Computed values

CuFeBr₄ (#82); HSE06; max abs(m) in Fe atomic spheres: 3.91 Bohr magnetons; max abs(m) in Br atomic spheres: 0.12 Bohr magnetons
BaNd2CuO5 (P4/mbm); HSE06 (remark: 4f moments left out); max abs(m) in Cu atomic spheres: 0.69 Bohr magnetons
BaCo2N2 (I4/mcm); HSE06; max abs(m) in Co atomic spheres: 1.81 Bohr magnetons
Sr₄ScV₃O₁₂ (#139); HSE06; max abs(m) in V atomic spheres: 0.74 Bohr magnetons